a-SiO2 slab with 4.1 surface OH per nm², reaction O-H* + TiCl4 → O-TiCl3* + HCl at a full inhibitor layer of acetic acid (bound by AcOH + OH* → C2H3O2* + H2O; 3.4 per nm²), less one molecule per cell,, in-plane cell area 1.45 nm²
functional: r²SCAN+rVV10
remark: not checked against measurements; one patch of a glass that a learned potential made; the slab has a lower form
ETS relative to the separated reactants: 0.10 eV
activation barrier from the adsorbed state: 0.96 eV
final-state energy with products adsorbed, relative to reactants at infinite separation: -0.50 eV
reaction energy between isolated reactants and isolated products: -0.09 eV

bare ruthenium(0001), reaction Hf(NMe2)4 → Hf(NMe2)3* + NMe2* (Hf(NMe2)4 = tetrakis(dimethylamido)hafnium) at a full inhibitor layer of hexanethiol (bound by HexSH → C6H13S* + ½ H2; 5.7 per nm²), less one molecule per cell,, in-plane cell area 1.57 nm²
functional: r²SCAN+rVV10
remark: not checked against measurements; a structure isn't fully relaxed; from a constrained structure, not a true saddle
ETS relative to the separated reactants: 5.76 eV
activation barrier from the adsorbed state: 6.47 eV
change in transition-state energy on inhibition, inhibited minus uninhibited, most favourable site on each surface: 8.96 eV